optB86b-vdW on r2SCAN geometries gives Bi incorporated on the Ni sublattice (Bi_Ni) in Ni2Si in Pnma (lowest of the nonequivalent sites, elemental-reference or zero-vacancy-energy bounds for the rich limits, equilibrium with other compounds disregarded) (remark: not checked against measurements) a dissolution energy of Bi from bulk Bi (Ni-rich) of 5.36 eV and a dissolution energy of Bi from bulk Bi (Si-rich) of 4.55 eV.